With r2SCAN meta-GGA, we obtain for orthorhombic MgPdZn in Pnma a volumetric mass density of 6.86 g/cm^3, a ΔE vs. competing phases of 48 meV/atom, an energy of cohesion of 2.93 eV/atom and a DOS at the Fermi level of 0.32 per eV per atom.
Calculations on monoclinic Bi2InS4I in C2/m with HSE06 hybrid DFT yield a calculated E_g of 2.04 eV.
Calculations on Ba2PI in R-3m with the Wannier-Mott model (on r2SCAN's masses and permittivity) yield a Wannier exciton Bohr radius a_X of 7.3 angstrom and an E_b (Wannier-Mott) of 0.191 eV.
Calculations on LuMn2B6 in Immm with GGA-PBEsol yield a PBEsol orientation-averaged coefficient of linear thermal expansion α at 300 K in the full quasiharmonic approximation of 5.6 ppm/K and a degree of compensation of positive thermal expansion by NTE modes at T = 300 K, calculated with PBEsol of 3 %.